Simulation summary

crystal; space group; case; functional; remark; result
Al3In2P5; No. 119; external pressure of 3 GPa; HSE06; -; lowest zone-center optical phonon frequency (negative if imaginary) 59.66 cm-1
Cd2Ru; No. 123; with the lattice vectors of RuIn2; r2SCAN; -; "free-carrier plasma energy averaged over all directions 4.854 eV; unscreened plasma energy in the basal plane 4.825 eV; Drude plasma frequency for light polarized along c 4.910 eV; ρ0λ averaged over transport directions 10.92 10⁻¹⁶ Ω m²; in-plane ρλ product 11.13 10⁻¹⁶ Ω m²; ρ0λ along c 10.52 10⁻¹⁶ Ω m²"
MgP2Sn; No. 122; +3.6% strain applied along the [110] axis; r2SCAN; -; "lattice parameter a 6.008 Å; c-axis length 11.24 Å; density 3.358 g/cm³; average nearest-neighbor distance 2.528 Å; shortest bond length from Mg to its first coordination sphere 2.552 Å; longest center-to-vertex distance in the Mg coordination polyhedron 2.582 Å"
Sc2N; R-3m; -; PET-OMat-S (machine-learned potential); -; "GH 53.17 GPa; modulus of elasticity (Hill average) 134.0 GPa; elastic modulus C11 217.9 GPa; elastic modulus C12 55.90 GPa; elastic modulus C13 25.70 GPa; elastic modulus C33 193.1 GPa"
PoSe2; No. 12; -; LDA; doubtful: it relaxed to a cell whose proportions differ from the given one's by over 8%; bulk modulus B 46 GPa
Cd2MgTe4Zn; No. 25; -; PET-MAD-S 1.6 (machine-learned potential); -; cell volume per atom 33 A^3/atom
At3Lu; No. 63; -; PET-MAD-S 1.6+D3(BJ) (machine-learned potential); without LO-TO splitting; highest-frequency Γ mode without LO–TO splitting 131 cm-1
AsLu2O2; No. 139; -; PBEsol; -; "elastic modulus C33 151.9 GPa; elastic modulus C44 12.98 GPa; VRH Poisson's ratio 0.333; longitudinal sound velocity vl (polycrystalline) 3.771 km s⁻¹; polycrystalline shear wave velocity 1.887 km s⁻¹; Debye temperature from elastic wave velocities 246.9 K"
F3O3Rb3Te; No. 146; with the lattice vectors of Cs3TeO3F3; r2SCAN; -; "average nearest-neighbor distance 2.249 Å; average distance from the Rb site to its first coordination shell 3.206 Å"
In2N4ScY; No. 119; -; PBEsol; doubtful; directionally averaged hole effective mass (harmonic mean) 0.807 m_e
AgInSiTe4; No. 82; -; PBEsol; -; bulk modulus B 32 GPa
NaSrInF6; P312; -; rMS-RPBEl; -; calculated electronic band gap 6.0 eV